r2SCAN molecular dynamics run on TiN(100) with each replaced N exchanged for 2 O, 5.6 per nm², starting from the bare surface, recoil ejection of TiO from the surface, collective outward surface-normal recoil of 13.95 eV on TiO with its co-shared ligands, 3 Ti-N, 2 Ti-O and 1 O-Ti substrate bonds, Ti 1.77 Å below the highest atom, 0.71 nm² cell, 0 K, one trajectory finished: outward z-displacement of TiO at time 75.96 fs = 3.52 Å, outward z-displacement of TiO at time 91.12 fs = 4.03 Å, outward z-displacement of TiO at time 107.36 fs = 4.55 Å, outward z-displacement of TiO at time 123.4 fs = 5.02 Å, outward z-displacement of TiO at time 142.74 fs = 5.55 Å, outward z-displacement of TiO at time 161.24 fs = 6.04 Å